Relaxed structures from a DFT study of Ni at the coincidence interface of Cu(111) with N-terminated wurtzite AlN(000-1)

They can include metastable forms and reference structures, such as a clean host or a free molecule. Learned potentials proposed many of the starting structures, and made any amorphous part.

A periodic cell (Al36Cu87N36Ni), relaxed in r2SCAN with the first 31 atoms held:
160
Lattice="8.849 2.1896 0 -6.3207 6.5687 0 0 0 24.7168" pbc="T T T"
N 1.268 1.197 20.802
N 4.221 1.946 20.802
N 7.165 2.668 20.793
N -0.849 3.388 20.788
N 2.096 4.128 20.802
N 5.052 4.867 20.788
N -2.939 5.585 20.788
N -0.002 6.317 20.793
N 2.95 7.044 20.793
Al 0.83 2.898 21.421
Al 3.788 3.657 21.421
Al -4.21 4.382 21.43
Al 6.73 4.368 21.43
Al -1.256 5.09 21.43
Al 1.677 5.837 21.444
Al -3.354 7.285 21.421
Al -0.411 8.023 21.444
Al 2.526 8.738 21.444
Cu -1.247 3.169 23.728
Cu 5.062 5.321 23.728
Cu -2.551 5.35 23.728
Cu -0.003 0.985 23.821
Cu 6.315 3.136 23.768
Cu 0.018 5.347 23.768
Cu 2.548 5.335 23.821
Cu -5.069 5.356 23.768
Cu -1.281 7.52 23.821
Cu 1.264 7.533 23.75
Cu 2.514 0.971 23.884
Cu 3.793 3.137 23.884
Cu 1.278 3.162 23.884
Cu -3.802 4.605 1.124
Cu -1.267 4.62 1.124
Cu 6.328 4.607 1.124
Cu -0.009 2.426 1.177
Cu 2.527 2.421 1.217
Cu 5.07 2.412 1.192
Cu 7.582 2.413 1.168
Cu 1.264 4.628 1.192
Cu 3.8 4.614 1.177
Cu -5.073 6.792 1.191
Cu -2.53 6.791 1.177
Cu 0.006 6.803 1.168
Cu 2.522 6.805 1.168
Cu -1.274 1.688 3.225
Cu 1.254 1.687 3.242
Cu 3.794 1.684 3.243
Cu 6.32 1.684 3.24
Cu -2.532 3.878 3.193
Cu -0.012 3.881 3.223
Cu 2.525 3.884 3.243
Cu 5.059 3.883 3.224
Cu -3.794 6.06 3.223
Cu -1.265 6.063 3.225
Cu 1.262 6.072 3.241
Cu 3.791 6.072 3.225
Cu 2.52 8.257 3.24
Cu -0.008 0.962 5.303
Cu 2.517 0.955 5.293
Cu 3.794 3.147 5.293
Cu 6.315 3.15 5.298
Cu -1.273 3.154 5.29
Cu 1.258 3.157 5.294
Cu -5.062 5.339 5.298
Cu -2.536 5.334 5.29
Cu -0.005 5.34 5.299
Cu 2.526 5.34 5.303
Cu 5.056 5.34 5.29
Cu -1.27 7.526 5.303
Cu 1.259 7.529 5.307
Cu 0.009 2.427 7.347
Cu 2.521 2.414 7.347
Cu 3.789 4.583 7.347
Cu -2.555 6.801 7.347
Cu 5.06 2.417 7.372
Cu 7.589 2.413 7.363
Cu -3.805 4.59 7.36
Cu -1.28 4.614 7.361
Cu 1.249 4.611 7.374
Cu 6.328 4.606 7.36
Cu -5.067 6.782 7.371
Cu -0.012 6.804 7.364
Cu 2.515 6.783 7.364
Cu 1.283 1.649 9.429
Cu -1.209 1.685 9.394
Cu 3.805 1.723 9.43
Ni -2.533 3.875 9.412
Cu -0.064 3.897 9.441
Cu 2.482 3.869 9.43
Cu 5.103 3.912 9.439
Cu -3.791 6.001 9.438
Cu 3.759 6.009 9.394
Cu -1.303 6.115 9.395
Cu 6.355 1.728 9.456
Cu 1.199 6.074 9.456
Cu 2.542 8.195 9.455
Cu 0.016 0.836 11.432
Cu 2.645 0.846 11.417
Cu -2.278 2.412 11.397
Cu 1.109 3.094 11.418
Cu 3.823 3.303 11.418
Cu -3.927 4.395 11.396
Cu -1.389 4.828 11.398
Cu 2.415 5.377 11.432
Cu -1.176 7.599 11.434
Cu 1.259 7.522 11.556
N 8.812 2.197 13.229
N 1.718 5.851 13.227
N -0.42 7.976 13.228
N 0.847 2.916 13.321
N 3.795 3.63 13.32
N -4.206 4.379 13.294
N 6.727 4.37 13.295
N -1.26 5.084 13.295
N -3.381 7.287 13.321
Al 7.125 2.668 13.83
Al 0.014 6.28 13.831
Al 2.97 7.074 13.83
Al 1.253 1.208 13.871
Al 4.216 1.925 13.871
Al -0.847 3.383 13.855
Al 2.113 4.132 13.871
Al 5.047 4.863 13.855
Al -2.939 5.587 13.855
N 1.257 1.203 15.78
N 4.218 1.931 15.78
N 7.151 2.659 15.752
N -0.845 3.388 15.776
N 2.107 4.133 15.779
N 5.05 4.859 15.776
N -2.944 5.588 15.776
N 0.01 6.308 15.752
N 2.949 7.058 15.752
Al 0.841 2.911 16.37
Al 3.794 3.639 16.37
Al 6.735 4.365 16.36
Al -1.259 5.095 16.36
Al 1.693 5.837 16.367
Al 4.634 6.565 16.36
Al -3.373 7.286 16.371
Al -0.419 8.007 16.367
Al 2.516 8.75 16.367
N 0.843 2.908 18.285
N 3.79 3.639 18.285
N 6.738 4.365 18.275
N -1.259 5.098 18.275
N 1.689 5.832 18.279
N 4.633 6.564 18.275
N -3.371 7.29 18.285
N -0.421 8.014 18.279
N 2.523 8.75 18.279
Al 1.263 1.204 18.883
Al 4.217 1.937 18.883
Al 7.16 2.665 18.88
Al -0.847 3.392 18.871
Al 2.105 4.128 18.883
Al 5.054 4.861 18.871
Al -2.945 5.585 18.871
Al 0.002 6.313 18.88
Al 2.95 7.049 18.88

A periodic cell (Al36Cu87N36Ni), relaxed in r2SCAN with the first 31 atoms held:
160
Lattice="8.849 2.1896 0 -6.3207 6.5687 0 0 0 24.7168" pbc="T T T"
N 1.268 1.197 20.802
N 4.221 1.946 20.802
N 7.165 2.668 20.793
N -0.849 3.388 20.788
N 2.096 4.128 20.802
N 5.052 4.867 20.788
N -2.939 5.585 20.788
N -0.002 6.317 20.793
N 2.95 7.044 20.793
Al 0.83 2.898 21.421
Al 3.788 3.657 21.421
Al -4.21 4.382 21.43
Al 6.73 4.368 21.43
Al -1.256 5.09 21.43
Al 1.677 5.837 21.444
Al -3.354 7.285 21.421
Al -0.411 8.023 21.444
Al 2.526 8.738 21.444
Cu -1.247 3.169 23.728
Cu 5.062 5.321 23.728
Cu -2.551 5.35 23.728
Cu -0.003 0.985 23.821
Cu 6.315 3.136 23.768
Cu 0.018 5.347 23.768
Cu 2.548 5.335 23.821
Cu -5.069 5.356 23.768
Cu -1.281 7.52 23.821
Cu 1.264 7.533 23.75
Cu 2.514 0.971 23.884
Cu 3.793 3.137 23.884
Cu 1.278 3.162 23.884
Cu -3.799 4.606 1.125
Cu -1.265 4.62 1.125
Cu 6.33 4.608 1.124
Cu -0.006 2.427 1.177
Cu 2.529 2.422 1.218
Cu 5.072 2.414 1.19
Cu 7.585 2.415 1.168
Cu 1.266 4.627 1.192
Cu 3.802 4.615 1.177
Cu -5.07 6.793 1.19
Cu -2.528 6.791 1.176
Cu 0.008 6.803 1.168
Cu 2.524 6.805 1.166
Cu -1.27 1.69 3.225
Cu 1.258 1.687 3.242
Cu 3.798 1.685 3.241
Cu 6.324 1.686 3.238
Cu -2.528 3.879 3.196
Cu -0.008 3.881 3.225
Cu 2.53 3.885 3.242
Cu 5.061 3.885 3.225
Cu -3.788 6.061 3.224
Cu -1.259 6.064 3.224
Cu 1.266 6.072 3.238
Cu 3.796 6.075 3.224
Cu 2.524 8.257 3.237
Cu -0.003 0.964 5.299
Cu 2.524 0.959 5.295
Cu 3.799 3.146 5.294
Cu -1.268 3.155 5.295
Cu 1.267 3.157 5.295
Cu 6.319 3.15 5.298
Cu -5.056 5.343 5.297
Cu -2.529 5.339 5.292
Cu 0.003 5.34 5.298
Cu 2.535 5.342 5.299
Cu 5.062 5.343 5.292
Cu -1.263 7.526 5.301
Cu 1.265 7.53 5.301
Cu 0.02 2.428 7.345
Cu 3.797 4.583 7.346
Cu 2.533 2.414 7.357
Cu 5.066 2.414 7.373
Cu 7.599 2.412 7.356
Cu -3.802 4.596 7.358
Cu -1.27 4.622 7.36
Cu 1.263 4.613 7.37
Cu 6.334 4.602 7.362
Cu -5.06 6.788 7.367
Cu -2.545 6.809 7.353
Cu -0.002 6.805 7.36
Cu 2.521 6.785 7.359
Cu -1.188 1.678 9.394
Cu 1.307 1.655 9.436
Ni 3.812 1.722 9.408
Cu 6.364 1.732 9.439
Cu -2.529 3.874 9.438
Cu -0.043 3.904 9.428
Cu 2.496 3.86 9.431
Cu 5.097 3.881 9.441
Cu -3.78 6.029 9.432
Cu 3.758 6.009 9.392
Cu -1.294 6.143 9.404
Cu 2.555 8.194 9.449
Cu 1.208 6.072 9.457
Cu 0.034 0.832 11.431
Cu 2.696 0.865 11.414
Cu 1.093 3.102 11.418
Cu 3.808 3.265 11.415
Cu -3.958 4.451 11.399
Cu 6.561 4.557 11.4
Cu -1.321 4.834 11.4
Cu 2.426 5.369 11.434
Cu -1.154 7.67 11.418
Cu 1.282 7.518 11.548
N 8.809 2.194 13.228
N 1.716 5.85 13.225
N -0.424 7.976 13.229
N 0.842 2.915 13.323
N 3.79 3.63 13.313
N -4.207 4.378 13.297
N 6.723 4.368 13.3
N -1.262 5.081 13.299
N -3.387 7.285 13.324
Al 7.123 2.666 13.831
Al 0.011 6.28 13.829
Al 2.968 7.073 13.833
Al 1.249 1.206 13.872
Al 4.211 1.924 13.871
Al -0.852 3.381 13.859
Al 2.109 4.131 13.871
Al 5.043 4.862 13.853
Al -2.94 5.585 13.856
N 1.254 1.202 15.781
N 4.216 1.931 15.779
N 7.149 2.657 15.753
N -0.847 3.387 15.779
N 2.105 4.132 15.779
N 5.047 4.858 15.775
N -2.946 5.587 15.777
N 0.009 6.308 15.751
N 2.947 7.057 15.753
Al 0.838 2.91 16.371
Al 3.792 3.638 16.371
Al 6.732 4.363 16.36
Al -1.26 5.094 16.36
Al 1.69 5.836 16.368
Al 4.633 6.564 16.36
Al -3.376 7.285 16.37
Al -0.421 8.006 16.367
Al 2.514 8.749 16.368
N 0.843 2.908 18.286
N 3.789 3.639 18.285
N 6.736 4.364 18.275
N -1.26 5.097 18.275
N 1.687 5.832 18.279
N 4.632 6.564 18.275
N -3.372 7.29 18.285
N -0.422 8.013 18.279
N 2.522 8.749 18.279
Al 1.262 1.203 18.883
Al 4.215 1.937 18.883
Al 7.158 2.665 18.88
Al -0.848 3.391 18.87
Al 2.103 4.128 18.883
Al 5.053 4.861 18.871
Al -2.946 5.584 18.871
Al 0.001 6.313 18.88
Al 2.949 7.048 18.88

A periodic cell (Al36Cu87N36Ni), relaxed in r2SCAN with the first 31 atoms held:
160
Lattice="8.849 2.1896 0 -6.3207 6.5687 0 0 0 24.7168" pbc="T T T"
N 1.268 1.197 20.802
N 4.221 1.946 20.802
N 7.165 2.668 20.793
N -0.849 3.388 20.788
N 2.096 4.128 20.802
N 5.052 4.867 20.788
N -2.939 5.585 20.788
N -0.002 6.317 20.793
N 2.95 7.044 20.793
Al 0.83 2.898 21.421
Al 3.788 3.657 21.421
Al -4.21 4.382 21.43
Al 6.73 4.368 21.43
Al -1.256 5.09 21.43
Al 1.677 5.837 21.444
Al -3.354 7.285 21.421
Al -0.411 8.023 21.444
Al 2.526 8.738 21.444
Cu -1.247 3.169 23.728
Cu 5.062 5.321 23.728
Cu -2.551 5.35 23.728
Cu -0.003 0.985 23.821
Cu 6.315 3.136 23.768
Cu 0.018 5.347 23.768
Cu 2.548 5.335 23.821
Cu -5.069 5.356 23.768
Cu -1.281 7.52 23.821
Cu 1.264 7.533 23.75
Cu 2.514 0.971 23.884
Cu 3.793 3.137 23.884
Cu 1.278 3.162 23.884
Cu -3.805 4.606 1.125
Cu -1.27 4.619 1.123
Cu 6.324 4.606 1.124
Cu -0.012 2.426 1.175
Cu 2.525 2.421 1.218
Cu 5.067 2.412 1.19
Cu 7.58 2.412 1.169
Cu 1.262 4.627 1.19
Cu 3.797 4.614 1.179
Cu -5.076 6.792 1.189
Cu -2.534 6.79 1.177
Cu 0.003 6.803 1.169
Cu 2.519 6.804 1.167
Cu -1.28 1.687 3.221
Cu 1.248 1.686 3.242
Cu 3.788 1.682 3.243
Cu 6.315 1.684 3.24
Cu -2.539 3.877 3.193
Cu -0.018 3.88 3.22
Cu 2.521 3.884 3.242
Cu 5.052 3.882 3.227
Cu -3.801 6.061 3.224
Cu -1.27 6.061 3.224
Cu 1.256 6.07 3.239
Cu 3.787 6.073 3.228
Cu 2.515 8.253 3.24
Cu -0.019 0.96 5.298
Cu 2.508 0.956 5.298
Cu 3.783 3.144 5.296
Cu 6.308 3.148 5.297
Cu -1.282 3.152 5.286
Cu 1.251 3.156 5.289
Cu -5.071 5.339 5.304
Cu -2.546 5.333 5.287
Cu -0.012 5.339 5.295
Cu 2.519 5.34 5.302
Cu 5.047 5.338 5.294
Cu -1.278 7.522 5.302
Cu 1.25 7.526 5.306
Cu 0 2.424 7.337
Cu -1.288 4.617 7.349
Cu -2.564 6.8 7.349
Cu 2.508 2.414 7.355
Cu 5.051 2.415 7.37
Cu 7.577 2.406 7.362
Cu -3.816 4.59 7.365
Cu 1.24 4.609 7.37
Cu 3.777 4.579 7.351
Cu 6.32 4.602 7.358
Cu -5.084 6.784 7.371
Cu -0.024 6.801 7.366
Cu 2.5 6.778 7.366
Cu -1.205 1.678 9.387
Cu 1.262 1.664 9.437
Cu 3.794 1.721 9.428
Cu -2.521 3.882 9.444
Ni -0.057 3.882 9.367
Cu 2.458 3.869 9.439
Cu 5.092 3.902 9.44
Cu -3.821 6.02 9.43
Cu 3.741 6.006 9.399
Cu -1.312 6.107 9.402
Cu 6.343 1.725 9.459
Cu 1.169 6.05 9.468
Cu 2.523 8.181 9.457
Cu 0.012 0.82 11.433
Cu 2.628 0.858 11.414
Cu -2.253 2.385 11.404
Cu 0.978 3.138 11.406
Cu 3.808 3.304 11.415
Cu -3.943 4.431 11.395
Cu -1.158 4.788 11.392
Cu 2.406 5.376 11.437
Cu -1.195 7.596 11.437
Cu 1.234 7.515 11.559
N 8.816 2.197 13.234
N 1.722 5.851 13.234
N -0.416 7.974 13.226
N 0.847 2.917 13.322
N 3.797 3.631 13.317
N -4.199 4.38 13.292
N 6.729 4.369 13.304
N -1.251 5.082 13.291
N -3.377 7.288 13.313
Al 7.129 2.667 13.834
Al -2.931 5.586 13.845
Al 0.018 6.28 13.838
Al 2.976 7.074 13.831
Al 1.257 1.209 13.869
Al 4.219 1.927 13.869
Al -0.847 3.382 13.866
Al 2.115 4.131 13.87
Al 5.049 4.864 13.853
N 1.26 1.204 15.778
N 4.221 1.931 15.777
N 7.154 2.658 15.754
N -0.843 3.388 15.782
N 2.109 4.132 15.779
N 5.052 4.859 15.775
N -2.939 5.588 15.771
N 0.013 6.309 15.756
N 2.952 7.058 15.753
Al 0.844 2.911 16.372
Al 3.796 3.639 16.37
Al -4.211 4.376 16.358
Al 6.736 4.364 16.361
Al -1.257 5.096 16.363
Al 1.697 5.837 16.368
Al -3.37 7.285 16.369
Al -0.417 8.007 16.369
Al 2.52 8.75 16.367
N 0.845 2.908 18.286
N 3.792 3.639 18.285
N 6.739 4.365 18.276
N -1.258 5.098 18.276
N 1.69 5.832 18.279
N 4.636 6.565 18.274
N -3.369 7.29 18.284
N -0.42 8.014 18.279
N 2.525 8.75 18.279
Al 1.264 1.203 18.883
Al 4.218 1.937 18.883
Al 7.161 2.665 18.88
Al -0.846 3.392 18.871
Al 2.106 4.128 18.883
Al 5.055 4.861 18.871
Al -2.943 5.585 18.872
Al 0.004 6.313 18.88
Al 2.952 7.049 18.88

A periodic cell (Al36Cu87N36Ni), relaxed in r2SCAN with the first 31 atoms held:
160
Lattice="8.849 2.1896 0 -6.3207 6.5687 0 0 0 24.7168" pbc="T T T"
N 1.268 1.197 20.802
N 4.221 1.946 20.802
N 7.165 2.668 20.793
N -0.849 3.388 20.788
N 2.096 4.128 20.802
N 5.052 4.867 20.788
N -2.939 5.585 20.788
N -0.002 6.317 20.793
N 2.95 7.044 20.793
Al 0.83 2.898 21.421
Al 3.788 3.657 21.421
Al -4.21 4.382 21.43
Al 6.73 4.368 21.43
Al -1.256 5.09 21.43
Al 1.677 5.837 21.444
Al -3.354 7.285 21.421
Al -0.411 8.023 21.444
Al 2.526 8.738 21.444
Cu -1.247 3.169 23.728
Cu 5.062 5.321 23.728
Cu -2.551 5.35 23.728
Cu -0.003 0.985 23.821
Cu 6.315 3.136 23.768
Cu 0.018 5.347 23.768
Cu 2.548 5.335 23.821
Cu -5.069 5.356 23.768
Cu -1.281 7.52 23.821
Cu 1.264 7.533 23.75
Cu 2.514 0.971 23.884
Cu 3.793 3.137 23.884
Cu 1.278 3.162 23.884
Cu -3.801 4.606 1.124
Cu -1.266 4.621 1.124
Cu 6.328 4.608 1.124
Cu -0.008 2.428 1.177
Cu 2.528 2.422 1.219
Cu 5.07 2.414 1.191
Cu 7.583 2.415 1.167
Cu 1.265 4.628 1.191
Cu 3.8 4.616 1.175
Cu -5.072 6.794 1.19
Cu -2.53 6.792 1.176
Cu 0.007 6.805 1.168
Cu 2.523 6.806 1.169
Cu -1.274 1.69 3.223
Cu 1.254 1.69 3.243
Cu 3.795 1.685 3.242
Cu 6.322 1.688 3.24
Cu -2.531 3.88 3.193
Cu -0.01 3.883 3.224
Cu 2.527 3.887 3.243
Cu 5.059 3.886 3.224
Cu -3.793 6.062 3.222
Cu -1.262 6.064 3.223
Cu 1.263 6.074 3.238
Cu 3.792 6.075 3.225
Cu 2.522 8.259 3.24
Cu -0.009 0.967 5.303
Cu 2.518 0.959 5.293
Cu 3.796 3.147 5.292
Cu -1.27 3.158 5.29
Cu 1.262 3.16 5.296
Cu 6.317 3.153 5.299
Cu -5.062 5.343 5.298
Cu -2.534 5.337 5.288
Cu -0.001 5.343 5.298
Cu 2.528 5.346 5.3
Cu 5.059 5.343 5.289
Cu -1.267 7.527 5.299
Cu 1.26 7.532 5.306
Cu 0.012 2.434 7.348
Cu 3.79 4.587 7.341
Cu -2.549 6.806 7.344
Cu 2.526 2.417 7.352
Cu 5.063 2.417 7.369
Cu 7.591 2.414 7.363
Cu -3.806 4.595 7.355
Cu -1.276 4.625 7.359
Cu 1.254 4.617 7.373
Cu 6.332 4.609 7.359
Cu -5.068 6.789 7.367
Cu -0.01 6.807 7.368
Cu 2.514 6.787 7.366
Cu -1.2 1.68 9.395
Cu 1.287 1.659 9.431
Cu 3.815 1.714 9.433
Cu -2.523 3.893 9.44
Cu -0.051 3.918 9.44
Cu 2.489 3.874 9.431
Cu 5.1 3.905 9.429
Cu -3.782 6.025 9.42
Cu 3.751 6.013 9.393
Ni -1.301 6.13 9.358
Cu 6.356 1.724 9.454
Cu 1.183 6.08 9.471
Cu 2.551 8.198 9.46
Cu 0.023 0.85 11.435
Cu 2.662 0.828 11.418
Cu 1.114 3.098 11.417
Cu 3.831 3.299 11.416
Cu -3.959 4.46 11.399
Cu 6.55 4.571 11.398
Cu -1.332 4.912 11.391
Cu 2.425 5.38 11.436
Cu -1.148 7.549 11.423
Cu 1.283 7.533 11.562
N 8.808 2.193 13.228
N 1.719 5.848 13.231
N -0.423 7.973 13.225
N 0.846 2.914 13.319
N 3.796 3.627 13.318
N -4.206 4.379 13.298
N 6.725 4.369 13.295
N -1.261 5.083 13.299
N -3.385 7.284 13.325
Al 7.121 2.666 13.83
Al 0.015 6.279 13.834
Al 2.97 7.072 13.836
Al 1.251 1.206 13.872
Al 4.215 1.921 13.868
Al -0.849 3.382 13.852
Al 2.113 4.129 13.871
Al 5.046 4.862 13.854
Al -2.939 5.585 13.86
N 1.255 1.202 15.78
N 4.218 1.93 15.778
N 7.15 2.657 15.751
N -0.845 3.387 15.775
N 2.106 4.13 15.779
N 5.049 4.858 15.775
N -2.945 5.586 15.779
N 0.01 6.307 15.754
N 2.948 7.057 15.755
Al 0.839 2.91 16.37
Al 3.794 3.637 16.37
Al 6.734 4.364 16.359
Al -1.259 5.093 16.361
Al 1.692 5.835 16.368
Al 4.634 6.563 16.361
Al -3.374 7.285 16.37
Al -0.42 8.006 16.367
Al 2.515 8.749 16.368
N 0.843 2.907 18.285
N 3.79 3.638 18.285
N 6.737 4.364 18.275
N -1.259 5.097 18.276
N 1.688 5.831 18.279
N 4.633 6.563 18.276
N -3.371 7.29 18.285
N -0.421 8.013 18.279
N 2.523 8.749 18.279
Al 1.262 1.203 18.883
Al 4.216 1.936 18.883
Al 7.159 2.665 18.88
Al -0.847 3.391 18.871
Al 2.104 4.127 18.883
Al 5.054 4.86 18.871
Al -2.945 5.584 18.871
Al 0.002 6.312 18.88
Al 2.95 7.048 18.88

A periodic cell (Al36Cu87N36Ni), relaxed in r2SCAN with the first 31 atoms held:
160
Lattice="8.849 2.1896 0 -6.3207 6.5687 0 0 0 24.7168" pbc="T T T"
N 1.268 1.197 20.802
N 4.221 1.946 20.802
N 7.165 2.668 20.793
N -0.849 3.388 20.788
N 2.096 4.128 20.802
N 5.052 4.867 20.788
N -2.939 5.585 20.788
N -0.002 6.317 20.793
N 2.95 7.044 20.793
Al 0.83 2.898 21.421
Al 3.788 3.657 21.421
Al -4.21 4.382 21.43
Al 6.73 4.368 21.43
Al -1.256 5.09 21.43
Al 1.677 5.837 21.444
Al -3.354 7.285 21.421
Al -0.411 8.023 21.444
Al 2.526 8.738 21.444
Cu -1.247 3.169 23.728
Cu 5.062 5.321 23.728
Cu -2.551 5.35 23.728
Cu -0.003 0.985 23.821
Cu 6.315 3.136 23.768
Cu 0.018 5.347 23.768
Cu 2.548 5.335 23.821
Cu -5.069 5.356 23.768
Cu -1.281 7.52 23.821
Cu 1.264 7.533 23.75
Cu 2.514 0.971 23.884
Cu 3.793 3.137 23.884
Cu 1.278 3.162 23.884
Cu -3.8 4.607 1.124
Cu -1.265 4.62 1.124
Cu 6.329 4.608 1.122
Cu -0.007 2.427 1.176
Cu 2.528 2.422 1.217
Cu 5.071 2.413 1.19
Cu 7.584 2.415 1.167
Cu 1.266 4.628 1.189
Cu 3.802 4.615 1.177
Cu -5.071 6.793 1.189
Cu -2.529 6.792 1.177
Cu 0.007 6.804 1.167
Cu 2.523 6.806 1.167
Cu -1.272 1.69 3.223
Cu 1.256 1.688 3.242
Cu 3.796 1.686 3.242
Cu 6.323 1.686 3.237
Cu -2.53 3.88 3.194
Cu -0.009 3.881 3.221
Cu 2.528 3.886 3.241
Cu 5.061 3.885 3.224
Cu -3.791 6.062 3.225
Cu -1.262 6.063 3.222
Cu 1.264 6.073 3.236
Cu 3.795 6.075 3.223
Cu 2.524 8.258 3.238
Cu -0.005 0.965 5.3
Cu 2.521 0.959 5.294
Cu 3.797 3.148 5.292
Cu 6.319 3.15 5.296
Cu -1.268 3.156 5.288
Cu 1.264 3.16 5.291
Cu -5.061 5.341 5.3
Cu -2.532 5.336 5.29
Cu 0 5.342 5.294
Cu 2.533 5.345 5.297
Cu 5.06 5.342 5.29
Cu -1.265 7.526 5.298
Cu 1.264 7.531 5.301
Cu 0.015 2.432 7.345
Cu 2.526 2.417 7.349
Cu 3.793 4.585 7.346
Cu -2.547 6.803 7.347
Cu 5.066 2.417 7.367
Cu 7.596 2.415 7.359
Cu -3.804 4.592 7.36
Cu -1.271 4.622 7.355
Cu 1.258 4.618 7.364
Cu 6.335 4.605 7.356
Cu -5.063 6.787 7.366
Cu -0.002 6.809 7.358
Cu 2.515 6.784 7.367
Cu -1.194 1.683 9.395
Cu 1.287 1.651 9.429
Cu 3.807 1.727 9.43
Cu 6.365 1.723 9.449
Cu -2.523 3.879 9.437
Cu -0.031 3.92 9.429
Cu 2.479 3.878 9.427
Cu 5.101 3.901 9.431
Cu -3.788 6.017 9.431
Cu 3.74 6.013 9.402
Cu -1.27 6.133 9.397
Ni 1.216 6.076 9.404
Cu 2.544 8.187 9.45
Cu 0.024 0.819 11.431
Cu 2.646 0.85 11.419
Cu 1.083 3.088 11.419
Cu 3.814 3.318 11.417
Cu -3.951 4.434 11.4
Cu 6.553 4.554 11.403
Cu -1.306 4.84 11.401
Cu 2.351 5.367 11.417
Cu -1.177 7.618 11.436
Cu 1.252 7.513 11.523
N 8.811 2.194 13.23
N 1.715 5.846 13.228
N -0.424 7.976 13.232
N 0.844 2.914 13.325
N 3.794 3.63 13.32
N -4.205 4.379 13.298
N 6.725 4.368 13.302
N -1.26 5.081 13.301
N -3.382 7.286 13.322
Al 7.125 2.665 13.832
Al 0.013 6.281 13.833
Al 2.968 7.071 13.828
Al 1.251 1.205 13.873
Al 4.214 1.925 13.873
Al -0.85 3.381 13.86
Al 2.111 4.13 13.872
Al 5.045 4.863 13.857
Al -2.939 5.585 13.857
N 1.256 1.201 15.781
N 4.217 1.931 15.781
N 7.15 2.657 15.754
N -0.846 3.387 15.78
N 2.106 4.131 15.781
N 5.048 4.858 15.777
N -2.945 5.587 15.778
N 0.01 6.307 15.754
N 2.947 7.056 15.751
Al 0.839 2.91 16.371
Al 3.793 3.638 16.372
Al 6.734 4.363 16.361
Al -1.26 5.094 16.361
Al 1.692 5.836 16.368
Al 4.633 6.564 16.36
Al -3.374 7.285 16.372
Al -0.42 8.006 16.368
Al 2.515 8.748 16.367
N 0.843 2.907 18.286
N 3.79 3.639 18.286
N 6.737 4.364 18.276
N -1.26 5.097 18.276
N 1.688 5.832 18.279
N 4.633 6.564 18.275
N -3.371 7.29 18.286
N -0.421 8.013 18.279
N 2.523 8.749 18.279
Al 1.262 1.203 18.883
Al 4.216 1.937 18.883
Al 7.159 2.665 18.88
Al -0.847 3.391 18.871
Al 2.104 4.128 18.883
Al 5.054 4.861 18.871
Al -2.945 5.584 18.871
Al 0.002 6.312 18.88
Al 2.95 7.048 18.88
